Computed values

HSE06 predicts that rhombohedral Cd3Mg2S3Se2 in R3m, no. 160 (+3% biaxial strain in the (0001) plane) has a volume of 26.7 Å³/atom.
CHGNet 0.3.0 (machine-learned potential) predicts that LaPdSn in P-62m (+3% uniaxial strain along [11-20]) has an energy relative to the unstrained cell of 1.350 meV/atom and a uniaxial stress, positive in tension of 0.596 GPa.